Calculated properties

compound & space group & functional & remark & result \\
\hline
Nb3TiCN3 & No. 99 & DFT (PBEsol) & - & lowest optical phonon at the zone centre (negative if imaginary) 112.5 cm⁻¹ \\
Mg2Ge3S3Se2 & R-3m & PET-MAD-S 1.6 (machine-learned potential) & without LO-TO splitting & top optical phonon 321 cm-1 \\
CrIrTe (chromium iridium telluride) & No. 63 & rVV10 & - & energy of formation -0.17 eV/atom \\
HfV3Ga2C2 & P3m1 & HSE06 hybrid DFT & - & volume 12.7 Å³/atom \\
Cu2CrInO4 (copper chromium indium oxide) & No. 12 & DFT (PBEsol) & not the ground state & calculated band gap 0.56 eV \\
AuInTe2 (gold indium telluride) & No. 1 & HSE06 hybrid DFT & - & mean electron mass 0.34 m_e \\
FrYTe2 (francium yttrium telluride) & No. 194 & HISS & - & volume 40.2 Å³/atom \\
intermetallic ScPt2Zn2Ga2 & No. 166 & r2SCAN meta-GGA & - & energy of formation -0.77 eV/atom \\